formula, space group, system, method, result
ordered Rb₁.₅KLi₀.₅Bi, R3̄m, -, DFT (PBEsol), volume per atom 40.7 Å³/atom
PdAuAl₂, P3̄m1, -, HSE03, average DOS within approximately ±0.4 eV of the Fermi level 0.368 states/eV per atom
MgSc₅Ni₃Au₃, Imm2, -, PET-OMat-S (machine-learned potential), bulk elastic modulus 96 GPa
SrHfS3, I4/mcm, -, DFT (PBEsol), volume per atom 22.7 Å³/atom
K2PbMnV2O8, P-3m1, -, N12, net magnetization 0.36 μB/atom
CaTi2O4, Cmcm, -, SCAN+rVV10, calculated energy gap 0.00 eV
MoF6, Im-3m, at 6 GPa, r2SCAN meta-GGA, calculated minimum direct band gap 4.804 eV
AgPd₅Cd₂, I4/mmm, -, DFT (PBEsol), formation energy -0.25 eV/atom
C₄H₆Te₂, Fdd2, -, r2SCAN+D3(BJ), ρ 2.764 g/cc; avg. NN distance rNN 1.302 angstrom; cell parameter along the b axis 37.13 angstrom; c 5.568 angstrom; average distance from the Te site to the atoms in its nearest-neighbour shell 1.667 angstrom
La₂Zn₅Al₃, P4̄m2, -, DFT (PBEsol), lowest zone-centre optic mode frequency (negative when imaginary) 57.48 cm⁻¹
C₄H₂₀Cl₆Ir₂O₆, P1̄, +1.6% (001) biaxial strain, SevenNet-0+D3(BJ) (machine-learned potential), elastic strain energy 0.500 meV atom⁻¹; mean in-plane stress (negative in compression) 0.428 GPa
CsAgAu₂Se₂, C2/m, -0.8% (001) biaxial strain, HSE06 hybrid DFT, calculated minimum direct band gap 2.923 eV; mh* (harmonic average over directions) 0.542 m_0; elastic strain energy 0.179 meV atom⁻¹; mean in-plane stress (negative in compression) -0.123 GPa
ordered Mg₀.₂₅Zn₀.₇₅S₀.₂₅Te₀.₇₅, Amm2, "uniaxially strained by +2% along [100], zero transverse strain", GW (G0W0@PBE), calculated energy gap 1.33 eV
VTe, Cmcm, +2.4% uniaxial strain along [100], WC, net magnetization 0.00 μB/atom
ordered Ba₀.₂₅Ca₀.₇₅Se, Cmmm, -, HSE06 hybrid DFT, calculated energy gap 2.87 eV
BiOI, -, sheet, DFT-LDA, mh* (harmonic average over directions) 0.451 m_0